{"formula": "palladium silicide (Pd2Si)", "sg": "P-62m", "case": "Mg_Pd defect, most stable of the symmetry-inequivalent sites, chemical-potential limits from the pure elements or the onset of spontaneous vacancies, other compounds neglected", "xc": "RPBE on r2SCAN geometries", "remark": "not checked against measurements", "solution energy (Pd-rich, Mg from bulk Mg) [eV]": 0.01, "solution energy (Si-rich, Mg from bulk Mg) [eV]": -0.98}
{"formula": "θ-Al2O3", "sg": "C2/m", "case": "interstitial K, in the lowest form on its migration path", "xc": "r2SCAN", "remark": "not checked against measurements", "lowest principal value of the elastic dipole (positive if it expands the crystal) (charge +1, Fermi level at the valence band top) [eV]": 13.1, "middle principal value of the elastic dipole (positive if it expands the crystal) (charge +1, Fermi level at the valence band top) [eV]": 21.5, "highest principal value of the elastic dipole (positive if it expands the crystal) (charge +1, Fermi level at the valence band top) [eV]": 40.1}
{"formula": "clean Al(111)", "case": "ordered monolayer of the phosphonic acid C7H9O3P (R-PO(OH)2 → RPO3H* + ½ H2, R = benzyl), coverage 4.84 molecules nm⁻², 2 per surface cell", "xc": "r2SCAN+rVV10 on rev-vdW-DF2 geometries", "remark": "this kind of calculation missed its lab check; such changes were mostly too negative; a thicker slab binds a little more weakly", "change in work function on coating [eV]": -1.80}
{"formula": "alpha-gallia", "case": "W_Ga defect, q = +3, defect density 1×10²⁰ cm⁻³, without phonon-carrier scattering, orientational average", "xc": "PBEsol (partly with r2SCAN force constants) + T-matrix and Boltzmann transport", "remark": "the same calculation in r2SCAN missed its lab check on dopants that give free carriers; the defect's scattering is probably a little low", "reduction of the lattice thermal conductivity at 300 K [%]": 25, "added thermal resistivity at 300 K [m K/kW]": 22}
{"formula": "first intermediate on the reaction path for Si–O cleavage by OH⁻(aq) in SiO2 modeled as the Si(OSiH3)F2-OSiH3 cluster", "case": "6 further explicit waters, etchant at 1 mol/L, associative path; at this point: adduct", "xc": "B3LYP-D4/C-PCM", "Si-O distance (bond to the leaving group) [Å]": 1.678}
{"formula": "iridium dioxide (IrO2)", "sg": "P4_2/mnm", "case": "Zn_O defect, element-rich limits at μi = μi(pure element) or where a vacancy formation energy reaches zero, other compounds neglected", "xc": "optB86b-vdW on r2SCAN geometries", "remark": "not checked against measurements", "solution energy (Ir-rich, Zn from bulk Zn) [eV]": 3.01, "solution energy (O-rich, Zn from bulk Zn) [eV]": 4.43}
{"formula": "bare β-Si3N4(0001)", "case": "C atom (bonded to 3 H and Si; C-Si 1.85 Å; one of 5 alike) of intact adsorbed SiMe3(NHSiMe3), coverage 0.67 per nm²", "xc": "PBEsol ΔSCF on r2SCAN+rVV10 geometries", "remark": "not checked against measurements; the surface is metastable, as it has a lower form; at best metastable, as a reacted form is lower", "core-level C 1s binding-energy shift (relative to C bonded to 3 H and Si in gaseous SiMe3(NHSiMe3)) [eV]": 0.63}
{"formula": "a-GaZnO (Ga:Zn = 1:1)", "case": "O atom (bonded to 1 Ga and 2 Zn; to 2 Ga and 2 Zn without the defect; 3.23 Å from the defect) at interstitial H (charge -1; as a hydroxyl; nearest metals Zn at 2.2 Å, Zn at 2.5 Å, Ga at 2.7 Å, Ga at 2.8 Å and Ga at 3.0 Å)", "xc": "HSE06 on r2SCAN geometries", "remark": "such values missed their lab check; a learned potential made the glass; metals trap two of the electrons", "quadrupole coupling C_Q of ¹⁷O [MHz]": -3.50}
{"formula": "the reaction SiH3Cl* → SiH2Cl* + H* on Si-terminated NbSi2(10-12) precovered with 3.9 N(CH3)2 per nm²", "case": "1.53 nm² cell", "xc": "rev-vdW-DF2", "remark": "this method missed its lab check on clean surfaces' barriers; the layer rearranges into a higher form than its reference, and a lower one may exist", "reverse activation barrier from the separately adsorbed products [eV]": 0.97}
{"formula": "cleavage of the Sn–O bond in the tin-oxo resist model cluster Sn(OH)3-OSn(OH)2CH3 by aqueous HCl", "case": "pathway with the new ligand coordinating to the metal first, 3 additional explicit waters, preformed etchant complex at 1 mol/L", "xc": "LC-ωPBE-D3(BJ)/SMD//B3LYP-D4", "remark": "this method missed its lab check; the change with temperature is unreliable; the metal has fewer neighbors than in many solids, so may react far more easily than its film; the metal may hold too few waters; ωB97M-V's barriers on metals are below measured ones; forms with a further bridge, which can be much lower, were left out", "log10 of the Eyring rate per bond in s⁻¹ (80 °C, 1 mol/L of preassociated etchant)": 7.7}
{"formula": "Au on Ru's site in amorphous Ru70Ta30", "case": "mean over sites", "xc": "RPBE on r2SCAN geometries", "remark": "not checked against measurements; a learned potential made the glass; only 2 sites gave a value; sites were chosen for an easy hop of the host's atom", "binding energy to a neighbouring Ru vacancy (positive if they attract) [eV]": 0.27, "barrier to hop into a neighbouring Ru vacancy [eV]": 0.15}
{"formula": "Ge(111), with one F on each top Ge atom", "case": "etch step (*Ge)3GeF + H2O(g) → (*Ge)3Ge(OH) + HF(g) (H2O replacing F), 1.25 nm² cell", "xc": "ωB97M-V//r2SCAN+rVV10 with a CCSD(T) cluster correction", "remark": "not checked against measurements", "adsorption energy before reaction (negative if bound) [eV]": -0.55, "reaction energy (from the separated reactants to the separated products) [eV]": 0.07, "reaction energy (from the separated reactants to the adsorbed products, before desorption) [eV]": -0.33, "desorption energy of the gaseous product [eV]": 0.40}
{"formula": "amorphous In-Ga-Zn oxide (In:Ga:Zn = 5:1:6)", "case": "Zn atom (bonded to 4 O; 3.59 Å from the defect) at an O vacancy with one H 3.7 Å away (charge -1; as H on metal; the missing O was bonded to 2 In and 2 Zn; the metals nearest to the vacant site are Zn at 1.8 Å, In at 2.0 Å, Zn at 2.3 Å, In at 2.7 Å and In at 3.4 Å)", "xc": "r2SCAN", "remark": "not checked against measurements; a learned potential made the glass; it may ionize in a larger cell; metals trap two of the electrons, and in HSE06 such forms are almost never as stable as charge +1; without the cell's charged background, about 0.2 eV higher per unit of positive charge; with the core hole its sign may differ", "initial-state Zn 1s binding-energy shift (relative to its element's mean in the defect-free film) [eV]": -0.15, "initial-state Zn 1s binding-energy shift (relative to the same atom without the defect) [eV]": -0.01}
{"formula": "sulfur segregated at the Ru(0001)∥Si-terminated 3C-SiC(111) coincidence interface", "case": "one solute atom per 0.76 nm², with SiC strained 1.4% and 1.4% to fit a 4:3 surface-cell match at 30° rotation", "xc": "RPBE", "remark": "the same calculation in r2SCAN missed its lab check; an idealized interface, with no sites tried inside the SiC; includes a transfer of charge that parted faces wouldn't have", "Rice-Wang change in the work of separation per solute atom (negative if embrittling) (solute on the SiC fracture surface) [eV]": -3.20}
{"formula": "the gas-phase dissociation PH(NEt2)2⁺ → PH(NEt2) + NEt2⁺ (rearranged)", "xc": "ωB97M-V//ωB97X-D3(BJ)", "remark": "not checked against measurements", "dissociation energy at 0 K [eV]": 0.82}
{"formula": "c-silicon", "case": "Mg_i defect, charge +1, spin 1/2, about Td symmetry, nucleus: Mg with 10 Si at 2.50 to 2.78 Å, part of the defect and with the most spin", "xc": "HSE06", "remark": "probably depends on the cell's size; sensitive to the k-mesh", "quadrupole coupling eQVzz/h of ²⁵Mg [MHz]": 0.00, "net spin on the atom (in its Voronoi cell) [electrons]": 0.100, "net s spin on the atom (in its PAW sphere) [electrons]": 0.040, "net p spin on the atom (in its PAW sphere) [electrons]": 0.002}
{"formula": "molybdenum monocarbide (MoC)", "sg": "P-6m2", "case": "Ga_i defect", "xc": "optB86b-vdW on r2SCAN geometries", "remark": "not checked against measurements", "solution energy (against bulk Ga) [eV]": 7.08}
{"formula": "a-InGaO (In:Ga = 1:1)", "case": "O atom (bonded to 2 In and 1 Ga; 2.88 Å from the defect) at an O vacancy holding two H (charge 0; as two H on metals; the missing O was bonded to 2 In and 2 Ga; nearest metals Ga at 2.2 Å, Ga at 2.2 Å, In at 2.3 Å, In at 2.8 Å and In at 3.4 Å)", "xc": "r2SCAN", "remark": "such values missed their lab check; a learned potential made the glass", "quadrupole coupling C_Q of ¹⁷O [MHz]": 6.17, "field-gradient asymmetry η": 0.17}
{"formula": "hydroxylated α-cristobalite SiO2(101) (single silanols, 4.9 OH/nm²)", "case": "band of the Si-O stretch of OH bonded to Hf and Si (one mode per cell) at the reacting site before the step O-HfCl3* + tBuOH → O-HfCl2(OtBu)* + HCl (earlier: HfCl4 binds at O-H and loses Cl as HCl), in-plane cell area of 1.6 nm²", "xc": "PBEsol", "remark": "not checked against measurements; less sure, as it couples to atoms that were held; rough, from few k-points", "infrared intensity (per cell, summed over both in-plane directions) [km/mol]": 280}
{"formula": "zinc-blende ZnTe", "case": "V_Te defect, spin state with total moment 0 μB for defect charge +2 and 1 μB for defect charge +1", "xc": "r2SCAN + one-dimensional multiphonon theory with HSE06 coupling", "remark": "one charge is never the lowest (negative U); one vibration describes it poorly; near or past the s-wave limit, so it only shows fast capture; such values missed their lab check badly, and real capture can be far faster", "direct multiphonon capture cross-section at 300 K (electron capture at charge +2) [cm²]": 4.4e-12}
{"formula": "6-cation-layer (0001) free-standing slab of La2O3 in the hexagonal P-3m1 phase", "case": "Lu-doped, 1 Lu for La per 53 Å² cell, dopants in the topmost cation plane, bare, 2 × 2 lateral supercell, indexing cell 3.9 × 3.9 × 6.1 Å", "xc": "one-shot HSE06 on r2SCAN+rVV10 orbitals and geometries", "remark": "not checked against measurements", "solution energy (taking up bixbyite Lu2O3 and giving off hexagonal La2O3) [eV per Lu]": 1.151}
{"formula": "Mn substituting for Al at the Σ5 (210)[001] symmetric tilt grain boundary in CsCl-type RuAl", "case": "0.84 solute atoms per nm²", "xc": "LDA + Landauer transport", "remark": "the same calculation in r2SCAN missed its lab check on pure metals' clean boundaries; what a magnetic solute adds depends strongly on the functional; may not be converged", "specific resistance added to the clean boundary's [fΩ m²]": 0.080, "specific resistance [fΩ m²]": 1.76, "mean electron reflection probability [%]": 70.2, "Landauer conductance per area [×10¹⁵ S/m²]": 0.3989}
{"formula": "a-InGaZnO (In:Ga:Zn = 1:1:4)", "case": "pristine", "xc": "HSE06 ΔSCF on r2SCAN geometries", "remark": "such values missed their lab check; a learned potential made the glass", "change in the mean binding-energy difference O 1s less In 3d (relative to crystalline In2O3, highest of 6 quenched samples) [eV]": 0.15, "scatter (1σ) of the change in the mean binding-energy difference O 1s less In 3d (over 6 quenched samples) [eV]": 0.05, "change in the mean binding-energy difference O 1s less Zn 2p (relative to crystalline ZnO, mean over 6 quenched samples) [eV]": -0.26, "change in the mean binding-energy difference O 1s less Zn 2p (relative to crystalline ZnO, lowest of 6 quenched samples) [eV]": -0.37, "change in the mean binding-energy difference O 1s less Zn 2p (relative to crystalline ZnO, highest of 6 quenched samples) [eV]": -0.12, "scatter (1σ) of the change in the mean binding-energy difference O 1s less Zn 2p (over 6 quenched samples) [eV]": 0.1}
{"formula": "metal–ferroelectric–metal stack (P4mm PbZr0.5Ti0.5O3 (001) film, IrAl (001) electrodes with Ir termination, short-circuited)", "case": "17 cation planes thick, ending in (Zr,Ti)O2, ordered alloy, CsCl-type IrAl strained to fit the film, abrupt single-domain model", "xc": "RPBE on r2SCAN+rVV10 geometries", "remark": "the same calculation in r2SCAN+rVV10 missed its lab check; the electrode is strained by up to 5.7%; sensitive to the k-mesh; carriers spilled into the film in r2SCAN+rVV10, so barriers and fields reflect a pinned band edge, not the interface; includes any change in the interface's bonding", "change in the electron barrier on polarization switching (pointing away from the electrode minus toward it) [eV]": 1.22}
{"formula": "amorphous In-Ga-Zn oxide (In:Ga:Zn = 3:1:2)", "case": "O atom (bonded to 2 In and 1 Zn; 3.45 Å from the defect) at an O vacancy with one H 4.0 Å away (charge -1; as H on metal; the missing O was bonded to 2 In and 2 Zn; the metals nearest to the vacant site are In at 1.3 Å, In at 1.7 Å, In at 2.8 Å, Zn at 3.8 Å and Ga at 3.8 Å)", "xc": "r2SCAN", "remark": "such values missed their lab check; a learned potential made the glass; metals trap two of the electrons, and in HSE06 such forms are almost never as stable as charge +1", "quadrupole coupling C_Q of ¹⁷O [MHz]": 2.79, "field-gradient asymmetry η": 0.51}
{"formula": "a-InGaO (In:Ga = 1:5)", "case": "H atom (neighbours Ga at 1.55 Å (which has 3 O); nearest O at 2.62 and 2.77 Å) at interstitial H (charge -1; as H on metal; nearest metals Ga at 1.6 Å, Ga at 2.9 Å, In at 3.4 Å, In at 3.4 Å and Ga at 3.5 Å)", "xc": "HSE06 on r2SCAN geometries", "remark": "such values missed their lab check, which had only other elements; a learned potential made the glass; usually not the lowest form at this charge", "quadrupole coupling C_Q of ²H [MHz]": 0.079, "field-gradient asymmetry η": 0.01}
{"formula": "the reaction SiH2I2* → SiH2I* + I* on Si-terminated TaSi2(10-12) precovered with 3.9 N(CH3)2 per nm²", "case": "1.53 nm² cell", "xc": "optB88-vdW//rev-vdW-DF2", "remark": "the same calculation in rev-vdW-DF2 missed its lab check on clean surfaces' barriers; the layer rearranges into a higher form than its reference, and a lower one may exist; any barrier to entering the layer is left out; only an estimate, as no saddle converged", "energy of the transition state relative to the gas-phase reactant [eV]": 0.36}
{"formula": "cubic Y2O3", "sg": "Ia-3", "case": "Ca on Y's site next to Zr on Y's site, charge -1, spin 1/2, on the Y site with 6 O at a mean 2.28 Å and the Y site with 6 O at a mean 2.28 Å, about C1 symmetry, nucleus: O with 1 Zr at 2.17 Å, 2 Y at 2.26 to 2.35 Å and 1 Ca at 2.44 Å, 2.17 Å from the atom with the most spin", "xc": "r2SCAN on HSE06 geometries", "quadrupole coupling eQVzz/h of ¹⁷O [MHz]": -1.44, "net spin on the atom (in its Voronoi cell) [electrons]": 0.015}
{"formula": "the transition state of the gas-phase reaction HfCpCl3 + cyclo[CH2SiH2CH2SiH2] → Hf(CH2SiH2CH2SiH2(cyclo[CHCHCHCHCH]))Cl3", "case": "singlet path; second reactant: a molecular model of a carbosilane ring of two Si; surface modeled: a low-k organosilicate", "xc": "ωB97X-D3(BJ)", "remark": "another of the model's groups binds in the highest saddle, which may lie too low", "C-Si Mayer bond order (additional bond between the two reactants)": 0.28}
{"formula": "GeTe", "sg": "R3m", "case": "polar rhombohedral structure, in uniaxial strain normal to (11-20), lateral lattice held", "xc": "r2SCAN", "remark": "past the first instability in r2SCAN", "true tensile stress (at 24% tensile strain) [GPa]": 9.06, "true tensile stress (at 27% tensile strain) [GPa]": 8.94, "true tensile stress (at 30% tensile strain) [GPa]": 8.59}
{"formula": "reaction Ru(C2H5)(C5H5)(CO)2 + SiH(CH3)3 → RuH(C5H5)(CO)2 + Si(CH2CH3)(CH3)3 in the gas phase", "xc": "ωB97X-D3(BJ)", "Ru-H distance (new bond in the first product) [Å]": 1.58, "Ru-H Mayer bond order (new bond in the first product)": 0.82, "Hirshfeld charge on the Ru in the first product [e]": 0.26, "Si-C distance (new bond in the second product) [Å]": 1.88, "Si-C Mayer bond order (new bond in the second product)": 1.07, "Hirshfeld charge on the Si in the second product [e]": 0.38}
{"formula": "HfSiO4", "sg": "I41/amd", "case": "P on Si's site next to a vacancy of O, charge 0, spin 1/2, about Cs symmetry, nucleus: Hf with 7 O at 2.11 to 2.28 Å, 3.58 Å from the atom with the most spin", "xc": "r2SCAN on HSE06 geometries", "remark": "hardly checked against measurements for such a metal; this charge is never the stable one; the orbital term is left out, and may be large; the isotropic part lacks core polarization", "isotropic ¹⁷⁷Hf hyperfine coupling a [MHz]": 73.7, "axial ¹⁷⁷Hf hyperfine coupling b (A∥ = a + 2b) [MHz]": 6.50}